When an O atom (bonded to 1 Ga and 3 Zn; 2.94 Å from the defect) at an O vacancy holding two H (charge 0; as two H on metals; the missing O was bonded to 2 In, 1 Ga and 1 Zn; nearest metals In at 2.1 Å, Zn at 2.2 Å, Ga at 2.3 Å, In at 2.6 Å and Zn at 3.0 Å) in amorphous InGaZnO4 is calculated with HSE06 on r2SCAN geometries (remark: such values missed their lab check; a learned potential made the glass), the C_Q(¹⁷O) is 4.71 MHz.